Q: What does LDA give for ordered Si0.5Ge0.5O2 (space group Cm) (remark: doubtful: it includes the strain energy of another functional's geometry)?
A: The SiO2–GeO2 mixing energy (I-4 endmembers as reference) is 13.29 meV per atom.